ZnIn3PTeSe3 in P1; LDA (remark: doubtful: it includes the strain energy of another functional's geometry); excess enthalpy over a mechanical mixture of P1 ZnIn3PTe4 and P1 ZnIn3PSe4 4.725 meV atom⁻¹